Computed values

PdCoIr2Si2 (P3m1) | GGA-PBEsol | enthalpy of formation: -0.45 eV atom⁻¹
Al6Cu3Rh (P3m1) | HSE | enthalpy of formation: -0.47 eV atom⁻¹
Bi2TiZr3La4Sb2 (C2) | PET-OMat-S (machine-learned potential) | enthalpy of formation: -0.66 eV atom⁻¹
BaSrAl4S8 (C222) | r²SCAN | enthalpy of formation: -1.73 eV atom⁻¹
AgCu8 (I4/mmm) | PET-OMat-S (machine-learned potential) | enthalpy of formation: 0.04 eV atom⁻¹
Pb2Sn2MgSe5 (R3m) | r²SCAN-L (remark: doubtful: it includes the strain energy of another functional's geometry) | enthalpy of formation: -0.67 eV atom⁻¹
Pb2TaO4 (I4/mmm) | r²SCAN | enthalpy of formation: -1.91 eV atom⁻¹
VCs2I5Br (I4mm) | LDA (remark: doubtful: it includes the strain energy of another functional's geometry) | enthalpy of formation: -1.48 eV atom⁻¹
PdGeS4 (P2/m) | rev-vdW-DF2 | enthalpy of formation: -0.38 eV atom⁻¹
MoRu5 (Cmmm) | SOGGA (remark: doubtful: it includes the strain energy of another functional's geometry) | enthalpy of formation: 0.07 eV atom⁻¹
Zr5Hf3C4S2O2 (Pm) | r²SCAN (remark: doubtful: it includes the strain energy of another functional's geometry) | enthalpy of formation: -1.73 eV atom⁻¹
AlScCdS2Te2 (C2) | r²SCAN | enthalpy of formation: -1.06 eV atom⁻¹
V8CrW (C2/m) | MACE-MPA-0 (machine-learned potential) | enthalpy of formation: -0.04 eV atom⁻¹
WZnSe4 (C2/c) | rev-vdW-DF2 | enthalpy of formation: -0.19 eV atom⁻¹
VTlAgF6 (F-43m) | GGA-PBEsol | enthalpy of formation: -2.24 eV atom⁻¹
TaAsSe (P4/nmm) | HSE (remark: doubtful: it includes the strain energy of another functional's geometry) | enthalpy of formation: -0.27 eV atom⁻¹
CuTl5O2Te (P4/mmm) | r²SCAN | enthalpy of formation: -0.41 eV atom⁻¹
Hg4ZnSTe4 (Imm2) | r²SCAN | enthalpy of formation: -0.26 eV atom⁻¹
OsTa2 (P-3m1) | GGA-PBEsol | enthalpy of formation: -0.17 eV atom⁻¹
Pt3Ti2 (Cmcm) | BEEF-vdW (remark: doubtful: it includes the strain energy of another functional's geometry) | enthalpy of formation: -0.87 eV atom⁻¹
AlIn3YN5 (R3m) | HSE | enthalpy of formation: -0.44 eV atom⁻¹
ZnLuSbO (P4/nmm) | mBEEF (remark: doubtful: it includes the strain energy of another functional's geometry) | enthalpy of formation: -1.71 eV atom⁻¹
CrNi6Ge (P4/mmm) | GGA-PBEsol | enthalpy of formation: -0.17 eV atom⁻¹
NiAg9Ta2 (I4/mmm), I4/mmm ordering, 56% unlike pairs | GGA-PBEsol | enthalpy of formation: 0.29 eV atom⁻¹